Computed values

Si8C2Sn5Ge [I-42m, no. 121]; HSE06 (remark: doubtful: it includes the strain energy of another functional's geometry); energy of mixing from Si4CGe3 and Si4CSn3 in the P-4m2 structure 14.20 meV/atom